Compound & Case & Theory & Remark & Atomic s spin population ρ$_{s}$ in the PAW sphere [electrons] & p spin population ρ$_{p}$ inside the atom's PAW sphere [electrons] & Spin-up minus spin-down d occupation in the atom's PAW sphere [electrons] \\
\hline
amorphous InGaZnO4 of low density (5.53 g/cm³) & In atom (neighbours O at 2.10, 2.11, 2.12, 2.14 and 2.35 Å; nearest metal Zn at 2.99 Å; 4.77 Å from the defect) at an O vacancy (charge +1; the missing O was bonded to 2 In and 1 Ga; nearest metals Ga at 1.8 Å, In at 2.4 Å, In at 3.0 Å, Zn at 3.1 Å and In at 3.4 Å) & LAK on r2SCAN geometries & a learned potential made the glass; it may ionize in a larger cell; this form is never the stable one in HSE06 & 0.004 & 0.002 & 0.000 \\